| crystal | system | method | remark | result |
|---|---|---|---|---|
| clean, dimerized Si0.5Ge0.5(100) with p(2x2) dimer buckling | Si atom (bonded to 3 C and N) of intact adsorbed SiMe3(NMe2), adsorbed at an areal density of 0.82/nm² | r²SCAN+rVV10 | one random arrangement of the alloy | shortest bond length Si-C 1.86 Å; longest bond length Si-C 1.87 Å; bond length Si-N 1.86 Å; height above the adsorbate-free surface's top heavy atom 2.4 Å |
| clean Pt(111) | Si atom (in C3H9Si; bonded to 3 C, and to Pt of the surface) of the adsorbed product of the step SiHMe3 → SiMe3* + H*, adsorbed at an areal density of 0.94/nm² | r²SCAN+rVV10 | the program warned about the relaxation's electronic state; the product may have lower forms | shortest bond length Si-C 1.87 Å; longest bond length Si-C 1.88 Å; bond length Si-Pt (to the surface) 2.35 Å; height above the adsorbate-free surface's top heavy atom 2.5 Å |
| pristine monoclinic HfO2(001) | Si atom (in C3H9Si; bonded to 3 C, and to O of the surface) of reacted SiHMe3 (split into C3H9Si (on Hf and O) and H (on Hf)), adsorbed at an areal density of 0.95/nm² | r²SCAN+rVV10 | the surface is metastable, as it has a lower form; other products may be lower | shortest bond length Si-C 1.85 Å; longest bond length Si-C 1.88 Å; bond length Si-O (to the surface) 1.68 Å; height above the adsorbate-free surface's top heavy atom 1.6 Å |